Computed values

Calculations on a neutral Ta vacancy in Ca2MnTaO6 [P21/m] (40-atom cell, from the pure elements) with HSE06 hybrid DFT (remark: doubtful: it includes the strain energy of another functional's geometry) yield a defect formation energy of 14.28 eV.